Formula  System  Theory  Remark  Result
amorphous form of InGaZnO4  Zn atom (bonded to 5 O; 3.39 Å from the defect) at an O vacancy (charge +2; the missing O was bonded to 4 Zn; nearest metals Zn at 2.3 Å, Zn at 2.4 Å, Zn at 2.4 Å, Zn at 3.3 Å and Zn at 3.4 Å)  DFT (r2SCAN)  not checked against measurements; a learned potential made the glass; without the cell's charged background, about 0.2 eV higher per unit of positive charge; with the core hole its sign may differ  initial-state Zn 1s core-level shift (CLS) from the mean Zn binding energy in the defect-free film -0.08 eV; Zn 1s binding energy shift in the initial-state approximation, relative to the same atom without the defect 0.06 eV
clean (100) surface of TiN  C atom (bonded to H and 2 C, and to Ti of the surface) of intact adsorbed (benzene)(1,3-cyclohexadiene)ruthenium, θ = 0.86 nm⁻²  RPBE ΔSCF on r2SCAN+rVV10 geometries  not checked against measurements; partly dissociated, with a bond stretched by over 18%  core-level C 1s binding-energy shift (relative to C bonded to H, 2 C and Ru in gaseous Ru(C6H6)(chd), a mean over 6 such atoms, after adding the adsorbate-free surface's work function) -3.15 eV
aqueous oxidation of the Si-Si bond of SiF-Si across the dimer of a nine-atom cage cut from Si(100) and capped with H (a cluster model of silicon) by HO2⁻  3 additional explicit water molecules, 1 M etchant, stepwise oxidation  PBE0-D3(BJ)/SMD//B3LYP-D4  this method missed its lab check; the change with temperature is unreliable; rough, as its top isn't a saddle  log10 of the pseudo-first-order Eyring rate constant per bond in s⁻¹ at 80 °C and 1 mol/L etchant 6.9
amorphous GaZnO_x (Ga/Zn = 1/1)  O atom (bonded to 2 Ga and 1 Zn at 1.80 to 1.95 Å), undefected host, quenched structure no. 3  r2SCAN with semicore states  such values missed their lab check; a learned potential made the glass  ¹⁷O QCC (C_Q) 5.19 MHz